First-principles data

We ran rev-vdW-DF2 on titanium disilicide(011) [Fddd] (outer planes as cut: Si2/Si2/Ti2/Si2 at depths of 0.0/1.0/2.0/3.0 Å, axes: 4.8 × 8.3 × 8.5 Å) (remark: not checked against measurements) and found that its γ_surf (at mid-range chemical potentials) is 2.08 J m⁻², its γ_surf (Si-poor limit) is 2.13 J m⁻² and its γ_surf (Si-rich limit) is 2.03 J m⁻².